First-principles data

fluorinated α-Al2O3(0001), with 10.2 F per nm², ligand transfer F* + GeCl4 → Cl* + GeFCl3, which hands Cl to a top Al atom (originally bonded to 2 O and 2 F), 1.37 nm² cell / rev-vdW-DF2//r²SCAN+rVV10 (remark: not checked against measurements; the starting site has a lower form) / energy of the lowest-energy bound state located relative to the separated reactants: -0.41 eV / E(separated products) − E(most strongly bound state found): 0.73 eV
aqueous Sn(OH)3-OSn(OH)3 + F⁻ reaction (Sn–O cleavage, SnO2 cluster model), 6 additional explicit water molecules, 1 M etchant, pathway in which the metal first binds the incoming group / r²SCAN-D4/SMD//B3LYP-D4 (remark: this method missed its lab check; the change with temperature is unreliable; rough, as its top isn't a saddle; the metal has fewer neighbors than in many solids, so may react far more easily than its film; the metal may hold too few waters; ωB97M-V's barriers on metals are below measured ones; forms with a further bridge, which can be much lower, were left out) / log₁₀(k_TST/s⁻¹) per bond (80 °C, [etchant] = 1 M): 5.7
amorphous multicomponent oxide with In, Ga and Zn cations in a mole ratio of 2:3:1, Ga atom (with a share of the trapped electrons; neighbours O at 1.87, 1.92 and 1.96 Å; nearest metal In at 3.07 Å; 1.59 Å from the defect) at an O vacancy (charge 0; the missing O was bonded to 2 In and 2 Ga; nearest metals Ga at 1.6 Å, In at 2.0 Å, In at 2.2 Å, Ga at 2.2 Å and Zn at 3.5 Å) / LAK ΔSCF on r²SCAN geometries (remark: not checked against measurements; a learned potential made the glass) / core-electron binding energy shift ΔCEBE of Ga 2p from the Ga mean in the defect-free film: 0.00 eV
reaction Hf(cyclo[C(CH2)CHCHCHCH])(CH3O)(MeCp)(CH3)* → Hf(CH3O)(MeCp)(CH3)* + cyclo[C(CH2)CHCHCHCH]* on Si-terminated HfSi(210) (axes b < c < a) / harmonic transition-state theory on RPBE//rev-vdW-DF2 / log10 kb (s⁻¹ per site, unit coverages) at 300 °C: -2.2